Computed values

When the band of the antisymmetric Si-H stretch of SiH2 bonded to I and O (one mode per cell) at the reacting site after the step O-H* + SiH2I2 → O-SiH2I* + HI on α-cristobalite SiO$_2$(101) surface with 4.9 single silanol groups per nm² (1.6 nm² cell) is calculated with r2SCAN+rVV10 (remark: such values missed their lab check in r2SCAN+rVV10; the product may have lower forms), the harmonic frequency is 2279 cm⁻¹, the band position with Morse anharmonic correction is 2201 cm⁻¹ and the harmonic wavenumber after deuteration (H → D) is 1650 cm⁻¹.
We ran scalar-relativistic PBE0 on an isolated pair of neutral Sc and Mn atoms (lowest electronic state found, head-on collision, by centre-of-mass energy) (remark: not checked against measurements) and found that its r$_{min}$(E = 1 eV) is 1.721 Å, its r$_{min}$(E = 3 eV) is 1.529 Å, its r$_{min}$(E = 10 eV) is 1.322 Å, its r$_{min}$(E = 30 eV) is 1.121 Å, its r$_{min}$(E = 100 eV) is 0.887 Å and its r$_{min}$(E = 300 eV) is 0.691 Å.